First-principles data

Y3Zn2Al2Si4P in R3m, (01-18) surface
functional: r2SCAN meta-GGA
surface energy per unit area: 0.8 J/m^2

Ge2SeS in Pmc21, (001) surface
functional: r2SCAN meta-GGA
surface energy per unit area: 0.1 J/m^2